At the PBE level, GePbCSn (space group No. 25) (remark: without LO-TO splitting) shows a maximum zone-center phonon frequency (no LO-TO splitting) of 512 1/cm. According to Stillinger-Weber (force field), CdHgTe2 (space group No. 156) (uniaxial [11-20] strain of +0.5%) (remark: without LO-TO splitting) has a maximum zone-center phonon frequency (no LO-TO splitting) of 198 1/cm.